[r2SCAN+rVV10] rhombohedral Sb2Te3 in R-3m, interstitial B: distance from the B atom to its nearest neighbour, Te (charge +3) = 2.28 Å, distance from the B atom to its nearest neighbour, Te (charge +1) = 2.29 Å, distance from the B atom to its nearest neighbour, Te (charge -1) = 2.14 Å